DFT results

Cu2CdGeSeTe3 (Cm) / DFT-r2SCAN / shortest distance from Te to its first shell of neighbours 2.564 Å / longest distance from Te to its first shell of neighbours 2.849 Å